Simulation summary

## Sc₂Ta₂N in P4/nmm, tetragonal
r²SCAN results
energy above competing phases: 63 meV/atom
cohesive energy: 6.57 eV/atom
states at Fermi level: 0.84 per eV per atom

## WFeP in P-62m
r²SCAN results
volume: 12 Å³ per atom

## Mn2VS4 in Imma
r²SCAN+rVV10 results
density: 3.70 g/cm³
energy above competing phases: 23 meV/atom
cohesive energy: 4.52 eV/atom
states at Fermi level: 0.40 per eV per atom

## Cr₂RuS₅ in C2/c, monoclinic
r²SCAN+rVV10 results
volume: 16 Å³ per atom

## Zn₂SnO₃(CO₃) in P2/m, monoclinic
r²SCAN+rVV10 results
volume: 11 Å³ per atom

## Sc₂S₃ in Fddd, orthorhombic
r²SCAN+rVV10 results
volume: 21 Å³ per atom

## BaCo₂GeO₆ in R3̄c, rhombohedral
r²SCAN+U results
formation energy: -1.9 eV per atom

## Ce₃EuErN₅ in C2/m, monoclinic
r²SCAN results
remark: 4f moments left out
largest atomic moment: 6.45 μB
magnetisation: 0.62 T
size of the spin polarisation at Fermi level: 83 %
lead of parallel spins over the best other order: 5 meV per magnetic atom

## MnF₃ in Pm3̄m, cubic
r²SCAN+U results
density: 3.29 g/cm³
energy above competing phases: 23 meV/atom
states at Fermi level: 0.13 per eV per atom
experiment: MnF3 (triclinic, distorted rhombohedral, P-1): density 3.66 g/cm³ (powder, X-ray diffraction)

## trirutile Cr₂TeO₆
r²SCAN+U results
net magnetic moment: 0.0 μB per atom

## InRuO3 in C2/c
r²SCAN results
volume: 12 Å³ per atom

## SnC in P3̄m1, trigonal
r²SCAN+rVV10 results
remark: the magnetic order is undecided
largest atomic moment: 0.20 μB
magnetisation: 0.01 T
size of the spin polarisation at Fermi level: 7 %

## Sc2Ge in Cmcm
r²SCAN results
remark: the magnetic order is undecided
net magnetic moment: 0.0 μB per atom

## CoAl₃ in C2/m, monoclinic
r²SCAN results
volume: 14 Å³ per atom

## Bi₂SiSe₅ in R3̄m, rhombohedral
r²SCAN+rVV10 results
density: 6.25 g/cm³
energy above competing phases: 249 meV/atom
cohesive energy: 3.14 eV/atom
states at Fermi level: 0.13 per eV per atom

## SiP₂O₇ in R3̄, rhombohedral
diffusion Monte Carlo on cohesion (with LDA's fixed nodes) results
cohesive energy by diffusion Monte Carlo: 5.63 eV per atom